Simulation summary

At the r2SCAN+rVV10 level, SnIrO4 in #109 (remark: the magnetic order is undecided) shows a highest magnetic moment on any atom of 0.46 μ_B, a saturation magnetisation μ_0M_s of 0.17 T, a Fermi-level spin polarization magnitude of 54 % and an energy of the lowest non-ferromagnetic order relative to the ferromagnetic state of 2 meV per magnetic atom.
At the r2SCAN level, Ta6NbBi in #25 (remark: with spin-orbit coupling) shows a decomposition energy (negative if stable) of 72 meV atom⁻¹.
When As2Se3 (amorphous) is measured, the density is 4.55 g/cm³. According to r2SCAN+D4, diarsenic triselenide in #166 has a D_calc of 5.53 g/cm^3 and a decomposition energy (negative if stable) of 43 meV atom⁻¹.
According to r2SCAN, PmS2 in #14 has an average volume per atom of 21.7 Å3/atom.
According to r2SCAN, Co3WN5 in C2221 has an average volume per atom of 11.8 Å3/atom.
According to r2SCAN+rVV10, CuMgCrTe3 in R3m (remark: the magnetic order is undecided) has a highest magnetic moment on any atom of 3.28 μ_B, a saturation magnetisation μ_0M_s of 0.24 T, a Fermi-level spin polarization magnitude of 67 % and an energy of the lowest non-ferromagnetic order relative to the ferromagnetic state of 0.0 meV per magnetic atom.
At the PBEsol+DMFT at 600 K level, CaFeN in P42/mmc (double counting: following, bands: pbesol, kelvin: 600) shows a magnetic-ion contribution to the states at the poorer edge of the DMFT gap (0 if there is no gap or a wide band sets it) of 0.00 %.
At the r2SCAN+rVV10 level, Hf16O31(O2) in #1 (NM calculation) shows an average volume per atom of 11.4 Å3/atom.
At the r2SCAN+U level, NiFeHTeO6 in P21 shows a heat of formation of -1.33 eV atom⁻¹.
According to r2SCAN+rVV10, MgAl2Se4 in Pnma has a shear modulus G of 31 GPa and a Young's modulus of 79 GPa.
At the an optimally tuned hybrid (PBE-based, with a spin-orbit correction) level, Ga2TeSe2 in #109 shows a theoretical energy difference ΔEg between the smallest direct and fundamental band gaps using the optimally tuned (OT) hybrid of 0.10 eV.
At the r2SCAN+U level, BaNi2SiO6 in P21/m shows a heat of formation of -2.11 eV atom⁻¹.